Computed values

| compound | symmetry | case | functional | remark | result |
|---|---|---|---|---|---|
| H interstitial in 1:1:1 (In:Ga:Mg) amorphous In-Ga-Mg oxide | - | 154-atom supercell, sample 3 | HISS | a learned potential made the glass; not checked against measurements | position of the (+1/-1) defect level below the bottom of the conduction band (energetically most favourable site for each charge, hydride centres only at -1) -0.24 eV; (+1/-1) charge transition level below the conduction band minimum, between the most stable site of each charge state -0.05 eV |
| bond scission step AlH(CH₃)₂* → Al(CH₃)₂* + H* on the Al/Sc-terminated (111) facet of Al₃Sc at an initial coverage of 5.2 I* per nm² | - | 1.16 nm² of surface per periodic cell | rev-vdW-DF2 | this method missed its lab check on clean surfaces' barriers; an adsorbed state may be short-lived | reaction barrier measured from the adsorbed reactant 0.09 eV |
| Ni | Fm-3m | interstitial P, ferromagnetic, under 1 bar each of PH3 and H2, if no compound forms | r2SCAN on rescaled RPBE geometries | not checked against measurements; this functional tends to overestimate metals' moments | common logarithm of the equilibrium P-to-host atom ratio in solid solution at 100 °C -23.2; common logarithm of the equilibrium P-to-host atom ratio in solid solution at 400 °C -12.7; common logarithm of the equilibrium P-to-host atom ratio in solid solution at 800 °C -7.6 |
| HfO₂ on SiO₂ (both amorphous) | - | added O atom (bonded to 1 O at 1.45 Å and 1 Si at 1.67 Å with an angle of 106°; 2.2 Å into the amorphous SiO2 from the interface) at interstitial O (charge 0; 2.2 Å into the amorphous SiO2 from the interface) in a stack | HSE06 ΔSCF | atoms' shifts narrowly missed their lab check; one small model of the interface; includes this model's interface dipole | O 1s chemical shift from the average binding energy in the bulk-like region of the amorphous HfO₂ in the absence of the defect 3.17 eV |
| Si(100)-(2×1):H,OH with one of each on every dimer and all OH along the same edge of the row | - | C atom (in a molecule with no bond to the surface; bonded to 3 H and S) of intact adsorbed MeSO3H, 0.85 nm⁻² coverage | PBEsol ΔSCF on r2SCAN+rVV10 geometries | not checked against measurements; the surface is metastable, as it has a lower form; at best metastable, as a reacted form is lower | ΔBE(C 1s) vs. C bonded to 3 H and S in CH3SO3H(g) -1.15 eV |
| asymmetric-dimer Si₀.₅Ge₀.₅(100)-p(2×2) dosed from the pristine state to 13.1 adsorbed F per nm² | - | removal of one surface atom as SiF4(g), simulation cell with a 1.23 nm² cross-section parallel to the surface | HSE06//r2SCAN+rVV10 | not checked against measurements; a rebuilt layer, which a real surface needn't reach; an upper bound; one random arrangement of the alloy | minimum removal energy over the sites sampled, any ligands coming from the surface 1.48 eV |
| isolated Sb adatom at the A-type step (square microfacet) of Pd(111) | - | - | transition-state theory on RPBE with PBEsol's prefactor | the same calculation in r2SCAN+rVV10 missed its lab check on barriers; the slab's magnetism may be an artefact; only a scale, as the barrier is under 3 kT | adatom jump rate per path on the terrace at 100 °C 1.2e+11 s⁻¹; adatom jump rate per path on the terrace at 250 °C 2.7e+11 s⁻¹; adatom jump rate per path on the terrace at 400 °C 4.3e+11 s⁻¹ |
| monoclinic hafnium oxide | P2₁/c, No. 14 | Sr–Ti defect pair (Sr_Hf–Ti_Hf), charge -1, spin 1/2, about C1 symmetry, nucleus: O with 3 Hf at 2.05 to 2.12 Å, 2.68 Å from the atom with the most spin | hybrid DFT (HSE06) | this charge is never the stable one | isotropic hyperfine parameter a for ¹⁷O -5.62 MHz; ¹⁷O anisotropic HFCC A_aniso (A∥ = A_iso + 2A_aniso) -4.18 MHz; local spin population from Voronoi analysis 0.023 electrons; net s-electron spin within the atom's projector augmented-wave sphere 0.001 electrons; spin-up minus spin-down p occupation in the atom's PAW sphere 0.020 electrons |
| α-cristobalite SiO2(101) with 4.9 single silanols per nm² | - | band of the Hf-O stretch of OH bonded to Hf (one mode per cell) at the reacting site after the step O-Hf(NEtMe)(OH)2* + H2O → O-Hf(OH)3* + HNEtMe (earlier: Hf(NEtMe)4 binds at O-H and loses NEtMe as HNEtMe, then H2O replaces the grafted group's NEtMe with OH, releasing HNEtMe (twice)), 1.6 nm² cell | r2SCAN+rVV10 | such values missed their lab check in r2SCAN+rVV10; the product may have lower forms | wave number (harmonic) 698 cm⁻¹; harmonic frequency ω of the deuterated analog (D for H) 678 cm⁻¹ |
| intermediate in the gas-phase ligand metathesis ReCl₅ + AlI₃ → ReCl₄I + AlClI₂ | - | triplet state, old and new bonds both present | ωB97M-V//ωB97X-D3(BJ) | not checked against measurements; strong spin-orbit coupling is left out | 298 K enthalpy referenced to the isolated reactants -94.6 kJ mol⁻¹ |
| GaN(101̄0) facet whose top Ga atoms each carry one NH₂ and whose top N atoms each carry one H | - | etch step *NH + HF(g) → F (held as an anion, near the surface but with no covalent bond to it) + *NH-H (HF splitting its H-F bond), computational cell spanning 0.99 nm² in the surface plane | HSE06-D3(BJ)//r2SCAN+rVV10 | not checked against measurements; other bonds change too | E_rxn (product minus isolated reactants) -1.09 eV |
| h-BN | P63/mmc | Be on B's site next to interstitial H, at the measured lattice, charge 0, Cs symmetry, atom: the defect's H, with 1 N as neighbours | DFT (r2SCAN) | - | d(H···N) to the closest acceptor that N–H points towards 2.38 Å; N···N separation in the N–H···N contact with the nearest acceptor that the bond faces 3.41 Å; ∠N–H···N (nearest acceptor faced by N–H) 180 degrees |
| (010) surface of fluorinated β-Ga₂O₃, 11.6 F atoms/nm² | - | ligand transfer F* + Zn(CH3)2 → CH3* + ZnF(CH3), which hands CH3 to a top Ga atom (originally bonded to 3 F and 2 O), simulation cell with a 1.37 nm² cross-section parallel to the surface | RPBE//r2SCAN+rVV10 | not checked against measurements; the product has a lower form; the surface is metastable, as it has a lower form | reaction energy from the separated reactants to the separated products 0.46 eV; desorption energy of the product molecule 0.70 eV |
| the aqueous oxidation of the Ge-Si bond of Ge(OH)F2-SiH3 (a cluster model of SiGe) by HO2⁻ | - | 3 further explicit waters, etchant at 1 mol/L, multistep oxidation | ωB97M-V/SMD//B3LYP-D4 | this method missed its lab check | ΔE_elec of the reactant complex vs. separated reactants -71.9 kJ mol⁻¹; electronic energy of the first transition state (Ge–O bond formation with 2 hydrogen transfers) with respect to the isolated reactants -38.2 kJ mol⁻¹; electronic energy of intermediate 1 (adduct) referenced to the infinitely separated reactants -63.8 kJ mol⁻¹; electronic energy of the second intermediate relative to the separated reactants (with the bond broken and nothing in its place) -179.2 kJ/mol; electronic energy of the third transition state relative to the separated reactants (2 Ge-O bonds form and O-O breaks) -98.8 kJ/mol; electronic energy of the product complex relative to the isolated reactants -585.6 kJ mol⁻¹ |
| aluminum nitride | - | O–Ti defect pair (O_N–Ti_Al), minimum-energy configuration at every charge state | hybrid DFT (HSE06) | not checked against measurements | Ω_rel at q = 0 5.4 Å^3; formation energy sensitivity to equibiaxial tensile strain in the (001) plane for the defect with charge 0, ∂E_form/∂ε -186 meV/%; dE_f/dε for uniaxial stress ∥ [100] (ε > 0 in tension, q = 0, min. over orientations) -75 meV/%; highest slope of formation energy vs. tensile strain among defect orientations, uniaxial stress along [100], charge 0 -48 meV/% |
| formation of RhH(SiCl₃)Cl(PF₃) from RhCl(PF₃) and SiHCl₃ by gas-phase oxidative addition | - | - | r2SCAN-D4//ωB97X-D3(BJ) | the same calculation in ωB97M-V missed its lab check on activation energies | TS enthalpy at 298 K vs. separated reactants (triplet path, step 2 of 2) -16.7 kJ mol⁻¹ |
| single Rh dopant replacing a host atom 0.7 Å under the Ru(101̄0) surface | - | - | RPBE on rescaled rev-vdW-DF2 geometries | the same calculation in rev-vdW-DF2 missed its lab check on pure metals | reaction energy ΔE for host + Rh(s) → Rh-substituted host + Ru(s) -0.16 eV; E_segr from a like site at 4.6 Å depth to this site (negative if exothermic) -0.10 eV |
| HfZrO4 | Pc | Si on Hf's site next to Si on Hf's site, polar orthorhombic phase, Hf and Zr in alternate (001) planes, charge 0, C1 symmetry, local vibrational mode: the highest of 3 found about its light atoms, mostly of atoms other than the defect's Si and Si | PBEsol at r2SCAN's lattice | its lab check passed, but had no case like this; may lie within the host's longitudinal optical band | ω_harm (96-site cell, 1 k-point) 808 cm⁻¹ |
| Cl-for-Si substitution at the coincidence interface of Ta-terminated TaN(0001) (WC structure type) on Pnma NiSi(010) | - | areal solute density 1/1.42 nm⁻², commensurate 5:19 surface cells, θ = 7.4°, ε(TaN) = 3.5%, -3% | DFT (r2SCAN) | this method missed its lab check; an idealized interface, with no sites tried inside the TaN; the host has moments that may be an artifact; the conductor would break within itself first | Rice-Wang embrittlement energy per solute atom, signed negative for embrittlers and positive for cohesion enhancers, solute ending up on the NiSi fracture surface -2.96 eV; change in ideal work of separation per unit area on solute segregation, solute remaining on the NiSi surface -0.33 J/m² |
| reactant complex of the gas-phase reaction Ru(cyclo[CHCHCHCHN])(EtCp) + SiF(OSiH3)3 → Ru(cyclo[CHCHCHCHN])F + Si(OSiH3)3(cyclo[C(CH2CH3)CHCHCHCH]) | - | singlet; second reactant: a molecular model of a fluoride; surface modeled: silica | ωB97X-D3(BJ) | - | Si–C separation for the bond created by the reaction 5.48 Å; silicon-carbon bond order from Mayer analysis for the bond that the reaction forms 0.00 |
| amorphous InGaZnO₄ surface model (OH coverage = 6.9 nm⁻²) | - | band of the symmetric C-H stretch of CH3 bonded to N (2 modes per cell) at the reacting site before the step O-H* + O-SiMe2(NMe2)* → (O)2SiMe2* + HNMe2 (earlier: SiMe2(NMe2)2 binds at O-H and loses NMe2 as HNMe2), cell covering 1.2 square nanometres | DFT (PBEsol) | not checked against measurements; one small patch, and a learned potential made the glass; rough, from few k-points | in-plane infrared intensity Ix + Iy per cell 64 km/mol |
| PtAl | P2₁3, No. 198 | freestanding 0.73 nm thick membrane with (100) surface orientation, made, 6-atomic-layer slab, both sides Al/Pt-terminated and cleaved 0.92 Å above the next Al/Pt plane, top side covered by an ordered Cl overlayer (4.2 atoms nm⁻²), at 300 K, current parallel to the more conductive in-plane <100> axis | PBEsol + non-self-consistent spin-orbit coupling on rescaled r2SCAN geometries | not checked against measurements | ballistic Landauer conductance per width 3.43 G₀/nm; ballistic conductance per unit cross-sectional area 0.364 ×10¹⁵ S/m²; Sharvin conductance per unit area relative to the bulk value 1.84; CRTA conductivity divided by the bulk value at identical τ 1.76; G_bal/G_bal,clean along the same crystal direction 0.837 |
| amorphous Ga-Zn mixed oxide with a molar Ga-to-Zn ratio of 1:2 | - | Zn atom (bonded to 4 O; 3.93 Å from the defect) at an O vacancy holding one H (charge +1; as H on metal; the missing O was bonded to 1 Ga and 2 Zn; nearest metals Ga at 1.7 Å, Zn at 1.9 Å, Zn at 3.3 Å, Zn at 3.3 Å and Ga at 3.3 Å) | LAK on r2SCAN geometries | such values missed their lab check; a learned potential made the glass | ⁶⁷Zn quadrupole coupling C_Q (eQV_zz/h) 20.1 MHz |
| amorphous In-Ga mixed oxide with a molar In-to-Ga ratio of 1:2 | - | Ga atom (bonded to 5 O; 3.25 Å from the defect) at an O vacancy holding two H (charge 0; as two H on metals; the missing O was bonded to 3 Ga; nearest metals Ga at 1.9 Å, Ga at 2.3 Å, Ga at 2.7 Å, Ga at 3.0 Å and Ga at 3.3 Å) | DFT (r2SCAN) | such values missed their lab check; a learned potential made the glass; includes a lasting rearrangement of the glass | ⁷¹Ga QCC (C_Q) 11.3 MHz; quadrupolar asymmetry parameter ηQ 0.48 |
| the reaction 3 MoO2Br2(g) + 8 CH3OH(g) → Mo(s) + 2 MoOBr3(g) + 8 HCHO(g) + 4 H2(g) + 4 H2O(g) | - | - | r2SCAN+rVV10//rev-vdW-DF2 | this method missed its lab check, putting depositions too far uphill | ΔE_elec of reaction 10.51 eV; free energy of reaction, ΔGr, at 200 °C and a partial pressure of 1 bar for each gas 4.49 eV; free energy of reaction, ΔGr, at 300 °C and a partial pressure of 1 bar for each gas 3.54 eV; free energy of reaction, ΔGr, at 400 °C and a partial pressure of 1 bar for each gas 2.57 eV |
| wurtzite-type ZnO with sodium substituted on 16.7% and indium on 16.7% of the cation sites | - | no applied stress, one SQS realization with cell contents Zn₃₂Na₈In₈O₄₈ | r2SCAN+rVV10 | not checked against measurements; the gap is narrow, which makes responses unsure | c-axis longitudinal speed of sound under open-circuit conditions 5.24 km s⁻¹ |
| surface reaction SiBr₃(a) → SiBr₂(a) + Br(a) on the Si termination of HfSi(210) (unit cell axes b < c < a) | - | - | RPBE//rev-vdW-DF2 | not checked against measurements | reaction energy at infinite separation of the adsorbed species -0.33 eV |
| clean Ti(0001) | - | surface Ti atom (bonded to 12 Ti, and to W of the adsorbate; 0.6 Å below the adsorbate-free surface's top heavy atom) beside the adsorbed product of the step WCl5 → WCl4* + Cl*, 0.84 nm⁻² coverage | RPBE ΔSCF on r2SCAN+rVV10 geometries | its lab check passed, but had no case like this; the product may have lower forms | BE(Ti 2p3/2) relative to the Fermi edge with single-line experimental calibration 453.09 eV; EB(Ti 2p3/2) − EB(substrate Ti 2p3/2) -0.64 eV |
| t-PbZr₀.₅Ti₀.₅O₃(001) (space group P4mm) between VN(001) electrodes in short circuit | - | 17 cation planes thick, ending in PbO, ordered alloy, rock-salt VN strained to fit the film, abrupt single-domain model | r2SCAN+rVV10 | not checked against measurements | minimum principal strain of the electrode matched to the film (tensile positive) -2.7 %; maximum principal strain of the electrode matched to the film (tensile positive) -2.7 % |
| the gas-phase dissociative electron attachment e⁻ + SeCl(NiPr2) → Se(NiPr2)⁻ + Cl | - | - | r2SCAN-D4//ωB97X-D3(BJ) | not checked against measurements | thermodynamic threshold energy at 0 K 1.34 eV |
| anatase titanium dioxide | - | Zn incorporated on the Ti sublattice (Zn_Ti), spin state with total moment 1 μB for defect charge +1 and 0 μB for defect charge 0 | HISS | the same atoms are lower as another defect; the host also self-traps holes; such barriers missed their lab check, and real ones can be far lower | ΔEb for hole capture, q = 0 (classical, from potential energy curves along the configuration coordinate) 0.00 eV; Marcus barrier for hole capture in charge state 0 0.00 eV |
| amorphous In-Ga-Zn-O (In:Ga:Zn = 3:2:1) | - | In atom (bonded to 5 O; to 6 O without the defect; 2.88 Å from the defect) at an O vacancy holding one H (charge -1; as H on metal; the missing O was bonded to 2 In and 2 Ga; nearest metals Ga at 1.7 Å, Ga at 1.9 Å, In at 2.9 Å, In at 3.4 Å and In at 3.4 Å) | HSE06 on r2SCAN geometries | such values missed their lab check, which had only other elements; a learned potential made the glass; it may ionize in a larger cell; metals trap two of the electrons, and in HSE06 such forms are almost never as stable as charge +1; includes a lasting rearrangement of the glass | ¹¹⁵In NMR quadrupolar coupling parameter C_Q -241 MHz |